crystal	symmetry	case	method	remark	result
La3Pt3Bi4	I-43d	r2SCAN structure	PBEsol + Boltzmann transport with a constant mean free path	the same calculation in r2SCAN missed its lab check; without dispersion, so weakly bound layers or chains may lie too far apart	ordinary low-field Hall coefficient R<sub>H</sub> at 295 K (negative for electrons) -5.83 ×10⁻¹⁰ m³/C
gaseous RuH2(CO)	-	name: carbonyldihydridoruthenium	r2SCAN-D4//ωB97X-D3(BJ)	not checked against measurements; a ground state's spin is unsure	adiabatic ionization energy (rearranged cation) 8.33 eV